Computed values

At the DFT (r2SCAN) level, a Zn atom (bonded to 4 O; to 5 O without the defect; 2.28 Å from the defect) at an O vacancy (charge +2; the missing O was bonded to 1 Ga and 3 Zn; nearest metals Zn at 2.1 Å, Zn at 2.3 Å, Zn at 2.5 Å, Ga at 3.1 Å and Zn at 3.3 Å) in amorphous GaZnO_x (Ga/Zn = 1/2) (remark: such values missed their lab check; a learned potential made the glass; includes a lasting rearrangement of the glass) shows a ⁶⁷Zn NMR quadrupolar coupling parameter C_Q of 18.2 MHz and an electric-field-gradient (EFG) asymmetry η of 0.12.